DFT results

DFT-r2SCAN predicts that the (111) surface of Fe2AlB2 [Cmmm] (remark: on (111), with the saddle 0.43 eV below the gas) has a dissociative adsorption barrier of gas-phase H₂ (r2SCAN) of 0.00 eV.

DFT-r2SCAN gives Pt₃Ga₂Al₄ (103) [I4/mmm, no. 139] a dissociative adsorption barrier of gas-phase H₂ (r2SCAN) of 0.47 eV, a r²SCAN co-adsorption energy of adjacent H₂ fragments of -0.14 eV and a r²SCAN transition state energy for dissociative chemisorption of H₂ of 0.47 eV.

DFT-r2SCAN gives Er₃Cu₄Ge₄ (011) [Immm, no. 71] (remark: on (011), nearest to Er and Ge) a dissociative adsorption barrier of gas-phase H₂ (r2SCAN) of 0.25 eV, a r²SCAN barrier height ΔE‡ for dissociating adsorbed H₂ of 0.50 eV and a r²SCAN transition state energy for dissociative chemisorption of H₂ of 0.25 eV.